Calculations on Ag5Mg (#12) with HISS+SOC yield a calculated energy gap of 0.00 eV.

Calculations on FeRe7 (#225) with WC yield a calculated energy gap of 0.00 eV.

With HSE06+D3(BJ), we obtain for C6H7NO3 (P21/m) (at 6 GPa) a calculated energy gap of 3.70 eV.

Calculations on HgNa2SiSSe3 (#8) with HSE06 yield a calculated energy gap of 1.61 eV.

With HSE06, we obtain for LuNaTe2 (#194) a calculated energy gap of 1.90 eV.

With rVV10, we obtain for fluorine (#64) a calculated energy gap of 2.60 eV.

Calculations on Hg3MgSe4 (#25) with HSE06 yield a calculated energy gap of 0.63 eV.

With PBEsol, we obtain for Pd2Co2Fe7Mn3 (#99) (remark: doubtful) a calculated energy gap of 0.00 eV.

With PBEsol, we obtain for Hf2ReMn3 (R-3m) a calculated energy gap of 0.00 eV.

With r2SCAN, we obtain for Pb4AuP2 (#12) a calculated energy gap of 0.00 eV.

Calculations on Pt6MnLi5 (#71) with HSE06 (remark: not the ground state) yield a calculated energy gap of 0.00 eV.

Calculations on scandium(III) telluride (#70) (at 1 GPa) with HSE06 yield a calculated energy gap of 0.55 eV.